First-principles data

When a nearest-neighbor Si(Ga)–Be(Ga) pair in monoclinic gallium sesquioxide (charge +1, spin 1/2, on the Ga site with 4 O at a mean 1.84 Å and the Ga site with 4 O at a mean 1.84 Å, about Cs symmetry, nucleus: O with 1 Be at 2.04 Å and 2 Ga at 2.06 Å, with the most spin) is calculated with HSE, the p-projected spin magnetization within the atom's PAW sphere is 0.726 electrons.
When a nearest-neighbor Zr(Al)–Y(Al) pair in wurtzite aluminium nitride (P6_3mc, #186) (charge 0, spin 1/2, about Cs symmetry, nucleus: N with 2 Al at 1.82 Å, 1 Zr at 2.14 Å and 1 Y at 2.17 Å, 2.14 Å from the atom with the most spin) is calculated with HSE, the p-projected spin magnetization within the atom's PAW sphere is 0.009 electrons.
We ran HSE on a nearest-neighbor F(O)–F(O) pair in rutile titanium(IV) oxide (charge 0, spin 1, about C2 symmetry, nucleus: O with 3 Ti at 1.89 to 2.03 Å, 2.03 Å from the atom with the most spin, mean of 2 alike) and found that its p-projected spin magnetization within the atom's PAW sphere is -0.008 electrons.
We ran HSE on As on N's site next to Li on Ga's site in wurtzite GaN (P63mc) (charge +1, spin 1/2, about C1 symmetry, nucleus: N with 3 Ga at 1.89 to 1.91 Å and 1 Li at 1.93 Å, 2.84 Å from the atom with the most spin) (remark: a lower, rearranged state exists) and found that its p-projected spin magnetization within the atom's PAW sphere is 0.067 electrons.